DFT results

compound; system; functional; remark; result
near-interface V_O, a-Al₂O₃ on bixbyite In₂O₃(001); 5.2 Å into the amorphous Al2O3 from interface 1, total charge +1, reaction: H in the O vacancy → the vacancy + H on a nearby anion; DFT-r2SCAN; "one path at one site in one model; may include a change elsewhere in the stack; not checked against measurements"; activation energy of the forward reaction 2.56 eV
S vacancy near the interface of amorphous Al₂O₃ on one-layer MoS₂; 1.5 Å into the monolayer MoS2 from interface 1, total charge +1, reaction: H in the S vacancy → the vacancy + H on a nearby anion; r²SCAN+rVV10; "one path at one site in one model; not checked against measurements"; "activation energy of the forward reaction 1.75 eV; reverse energy barrier 2.43 eV; reaction energy (negative = exothermic) -0.68 eV"
an Al dangling bond (backed by three N) near the interface of Si3N4 on the polar faces of Al0.25Ga0.75N; 0.7 Å into the Al0.25Ga0.75N from interface 1, the metal face, (0001), of Al0.25Ga0.75N against Si3N4, total charge 0, reaction: Al• + H2 → Al-H + H; LC-ωPBE; "one path at one site in one model; the H2 is bound to the site; the released atom ends up bonded, not free; not checked against measurements"; "activation energy of the forward reaction 0.48 eV; reverse energy barrier 1.27 eV; reaction energy (negative = exothermic) -0.79 eV"
silicon dangling bond with three oxygen back bonds near the interface between SiO₂ and Si(001) (model 2); 2.6 Å into the amorphous SiO2 from interface 1, total charge 0, reaction: among the atoms of Si• + HCl, a step that breaks H-Cl and Si-H and forms Si-H and Si-Cl; r²SCAN+rVV10; "one path at one site in one model; a more direct path may be much lower; not checked against measurements"; "activation energy of the forward reaction 1.21 eV; reverse energy barrier 0.72 eV"
near-interface V_O for SiO₂ on the polar c-plane faces of 4H-SiC; 0.4 Å into the amorphous SiO2 from interface 2, the C face, (000-1), of 4H-SiC against SiO2, total charge 0, reaction: Si-C + H2 → Si-H + H-C; RPBE; "one path at one site in one model; not checked against measurements"; "activation energy of the forward reaction 0.67 eV; reverse energy barrier 2.68 eV; reaction energy (negative = exothermic) -2.01 eV"
an O vacancy near the interface of amorphous Al2O3 on β-Ga2O3(-201); 1.1 Å into the β-Ga2O3 from interface 1, total charge 0, reaction: the O vacancy + H2 → 2 H on its cations; r²SCAN+rVV10; "one path at one site in one model; not checked against measurements"; "activation energy of the forward reaction 0.24 eV; reverse energy barrier 1.30 eV; reaction energy (negative = exothermic) -1.06 eV"
O vacancy near the interface of HfO₂ on SiO₂ on Si(001); 0.3 Å into the Si from interface 1, the upper (001) face of Si against SiO2, total charge 0, reaction: among the atoms of Si-Si + HCl, a step that breaks Si-Si, Hf-Cl and O-H and forms Si-H, Si-Cl and Si-H; HISS; "one path at one site in one model; a more direct path may be much lower; an end point may not be fully relaxed; more than one step, with one saddle converged; not checked against measurements"; activation energy of the forward reaction 2.10 eV
SiO₂ on Si₀.₇₅Ge₀.₂₅(110) strained to the silicon lattice; Si dangling bond (backed by three Si, a centre of the Pb family) near the interface, 0.9 Å into the Si0.75Ge0.25 from interface 1, total charge 0, reaction: Si• + HF → Si-F + H; HISS; "one path at one site in one model; the released atom ends up bonded, not free; not checked against measurements"; "activation energy of the forward reaction 1.19 eV; reverse energy barrier 1.25 eV; reaction energy (negative = exothermic) -0.06 eV"
dangling bond on an N atom bonded to three Ga, near the Al₂SiO₅–GaN(0001) interface; 1.0 Å into the GaN from interface 2, the N face, (000-1), of GaN against Al2SiO5, total charge 0, reaction: N• + H2 → N-H + H; DFT-r2SCAN; "one path at one site in one model; not checked against measurements"; "activation energy of the forward reaction 0.22 eV; reverse energy barrier 0.57 eV; reaction energy (negative = exothermic) -0.35 eV"
V_O near the a-Al₂O₃/a-In₃GaZn₂O₈ interface; 2.2 Å into the amorphous Al2O3 from interface 1, total charge +1, reaction: H in the O vacancy → the vacancy + H on a nearby anion; DFT-HSE06; "one path at one site in one model; an end point may not be fully relaxed; more than one step, with one saddle converged; the path dips below its start; the reactants have a lower arrangement; not checked against measurements"; activation energy of the forward reaction 2.74 eV
regular Ga-O bond near the a-HfO₂/a-InGa₃Zn₂O₈ interface; 2.2 Å into the amorphous InGa3Zn2O8 from interface 1, total charge 0, reaction: Ga-O + HF → Ga-F + H-O; DFT-HSE06; "one path at one site in one model; the bonds that change differ from those named; an end point may not be fully relaxed; more than one step, with one saddle converged; the path dips below its start; not checked against measurements"; activation energy of the forward reaction 0.79 eV
a Si dangling bond (backed by three Si) near the interface of Al2O3 on Si(001); 0.9 Å into the Si from interface 1, the upper (001) face of Si against Al2O3, total charge 0, reaction: Si-H → bare Si + H in a nearby bond; HISS; "one path at one site in one model; the same calculation in HSE06 missed its lab check"; activation energy of the forward reaction 2.24 eV
O vacancy near the interface of Hf₀.₅Zr₀.₅O₂ on SiO₂ on Si(001); 0.1 Å into the amorphous Hf0.5Zr0.5O2 from interface 2, the first interface of SiO2 with Hf0.5Zr0.5O2, total charge +1, reaction: H in the O vacancy → the vacancy + H on a nearby anion; HISS; "one path at one site in one model; not checked against measurements"; activation energy of the forward reaction 2.02 eV
defect-free O site near the all-amorphous interface of HfO₂ on In₂O₃; 5.5 Å into the amorphous HfO2 from interface 2, total charge +1, reaction: O-H → H on another O, sought towards the channel's middle; HISS; "one path at one site in one model; the reactants have a lower arrangement; not checked against measurements"; "activation energy of the forward reaction 0.33 eV; reaction energy (negative = exothermic) 0.18 eV"
near-interface O vacancy in GeO₂/Ge(001); 0.6 Å into the amorphous GeO2 from interface 1, total charge 0, reaction: Ge-Ge + H2O → Ge-OH + H-Ge; RPBE; "one path at one site in one model; an end point may not be fully relaxed; may include a change elsewhere in the stack; the path dips below its start; not checked against measurements"; "activation energy of the forward reaction 0.44 eV; reaction energy (negative = exothermic) -0.41 eV"
regular Al-O bond near the a-Al₂O₃/a-InGaZn₄O₇ interface; 0.9 Å into the amorphous Al2O3 from interface 1, total charge 0, reaction: Al-O + H2 → Al-H + H-O; RPBE; "one path at one site in one model; the reactants have a lower arrangement; not checked against measurements"; "activation energy of the forward reaction 0.86 eV; reaction energy (negative = exothermic) 0.35 eV"